Simulation summary

* LaNiRhSnSb [P4/nmm, no. 129]: DFT-r2SCAN unscreened Drude ħω_p 3.45 eV, lowest of the three principal unscreened plasma energies 3.01 eV, lowest plasmon excitation energy 13.95 eV, localized surface plasmon resonance quality factor −ε$_{1}$/ε$_{2}$ at 633 nm 0.11, solar absorptivity of the opaque material 45 %, daylight transmission at 10 nm thickness 29 %
* Ba2Zn4In3Ge [P-4m2]: DFT-r2SCAN unscreened Drude ħω_p 4.42 eV, lowest of the three principal unscreened plasma energies 3.00 eV, lowest plasmon excitation energy 10.78 eV, localized surface plasmon resonance quality factor −ε$_{1}$/ε$_{2}$ at 633 nm 0.23, solar absorptivity of the opaque material 38 %, daylight transmission at 10 nm thickness 28 %
* Pt$_{7}$Ge [Fm$\bar{3}$m, no. 225]: DFT-r2SCAN unscreened Drude ħω_p 4.48 eV, localized surface plasmon resonance quality factor −ε$_{1}$/ε$_{2}$ at 633 nm 0.36, solar absorptivity of the opaque material 29 %, daylight transmission at 10 nm thickness 18 %, average interband ε₂ between 800 and 2500 nm 82
* La2RuAgIn [P21/m]: DFT-r2SCAN unscreened Drude ħω_p 2.65 eV, lowest of the three principal unscreened plasma energies 2.41 eV, lowest plasmon excitation energy 11.62 eV, localized surface plasmon resonance quality factor −ε$_{1}$/ε$_{2}$ at 633 nm 0.10, solar absorptivity of the opaque material 42 %, daylight transmission at 10 nm thickness 24 %
* CaPd$_{6}$In$_{6}$ [Immm, no. 71]: DFT-r2SCAN unscreened Drude ħω_p 4.48 eV, lowest of the three principal unscreened plasma energies 3.45 eV, lowest plasmon excitation energy 11.62 eV, localized surface plasmon resonance quality factor −ε$_{1}$/ε$_{2}$ at 633 nm 0.48, solar absorptivity of the opaque material 34 %, daylight transmission at 10 nm thickness 29 %
* CaHf$_{2}$N$_{3}$ [P6$_{3}$/mmc, no. 194]: DFT-r2SCAN unscreened Drude ħω_p 4.40 eV, lowest of the three principal unscreened plasma energies 3.18 eV, lowest plasmon excitation energy 14.17 eV, interband transition threshold 0.85 eV, localized surface plasmon resonance quality factor −ε$_{1}$/ε$_{2}$ at 633 nm 0.23, solar absorptivity of the opaque material 54 %
* Ag$_{2}$Au$_{8}$Sb [P4/mmm, no. 123]: DFT-r2SCAN unscreened Drude ħω_p 6.34 eV, lowest of the three principal unscreened plasma energies 6.17 eV, localized surface plasmon resonance quality factor −ε$_{1}$/ε$_{2}$ at 633 nm 1.2, solar absorptivity of the opaque material 22 %, daylight transmission at 10 nm thickness 35 %, spectral width of the hyperbolic regime 0.00 eV
* Sr$_{2}$Au$_{3}$Zn$_{5}$ [Ibam, no. 72]: DFT-r2SCAN unscreened Drude ħω_p 4.60 eV, lowest of the three principal unscreened plasma energies 4.13 eV, lowest plasmon excitation energy 10.30 eV, localized surface plasmon resonance quality factor −ε$_{1}$/ε$_{2}$ at 633 nm 0.96, solar absorptivity of the opaque material 26 %, daylight transmission at 10 nm thickness 29 %
* La$_{3}$AlSe$_{2}$ [Immm, no. 71]: r2SCAN+rVV10 unscreened Drude ħω_p 2.34 eV, lowest of the three principal unscreened plasma energies 2.08 eV, lowest plasmon excitation energy 11.46 eV, localized surface plasmon resonance quality factor −ε$_{1}$/ε$_{2}$ at 633 nm 0.07, solar absorptivity of the opaque material 55 %, daylight transmission at 10 nm thickness 51 %
* La2Co2Br [P-6m2]: DFT-r2SCAN unscreened Drude ħω_p 1.99 eV, lowest of the three principal unscreened plasma energies 0.95 eV, lowest plasmon excitation energy 10.16 eV, solar absorptivity of the opaque material 54 %, daylight transmission at 10 nm thickness 30 %, spectral width of the hyperbolic regime 0.00 eV
* BaPtIn [C2/m]: DFT-r2SCAN unscreened Drude ħω_p 3.33 eV, lowest of the three principal unscreened plasma energies 1.96 eV, lowest plasmon excitation energy 9.87 eV, localized surface plasmon resonance quality factor −ε$_{1}$/ε$_{2}$ at 633 nm 0.31, solar absorptivity of the opaque material 45 %, daylight transmission at 10 nm thickness 39 %
* Ca3Zn2Bi4 [C2/m]: r2SCAN+rVV10 unscreened Drude ħω_p 2.58 eV, lowest of the three principal unscreened plasma energies 1.67 eV, lowest plasmon excitation energy 11.82 eV, solar absorptivity of the opaque material 57 %, daylight transmission at 10 nm thickness 22 %, spectral width of the hyperbolic regime 0.11 eV